Formula & Space group & Theory & Result \\
\hline
SnTa$_{3}$ & P4/mmm & N12 & density of states within about 0.2 eV of the Fermi level 0.844 states/eV per atom; mean Fermi velocity 3.103 10⁵ m/s \\
Cu$_{3}$Ti$_{2}$Ca & P4/mmm & MS1 & net moment 0.3 μB/atom \\
Ru$_{3}$Nb$_{2}$Mo & P4/mmm & optB88-vdW & density of states within about 0.2 eV of the Fermi level 1.279 states/eV per atom \\
SnCd$_{3}$S$_{4}$ & P4/mmm & DFT-HSE06 & density of states within about 0.2 eV of the Fermi level 0.073 states/eV per atom; shear modulus (Hill average) 32.72 GPa; Young's modulus (Hill average) 85.18 GPa; elastic constant C11 105.6 GPa; elastic constant C12 61.03 GPa; elastic constant C13 45.09 GPa \\
Pt6AgSb & Fm-3m & DFT-r2SCAN & lowest optical phonon at the zone centre (negative if imaginary) 12.27 cm⁻¹ \\
LiNbSO6 & R3 & DFT (LDA) & calculated band gap 2.3 eV \\
MgSn2HgS4 & P2/m & DFT-PBEsol & density 5.733 g/cm³; mean distance to the nearest neighbour 2.716 Å; lattice constant a 6.721 Å; lattice constant b 3.917 Å; lattice constant c 6.929 Å; β of the conventional cell 110.3 ° \\
SnInCu & R-3m & PET-MAD-S 1.6 (machine-learned potential) & volume 22 Å³/atom \\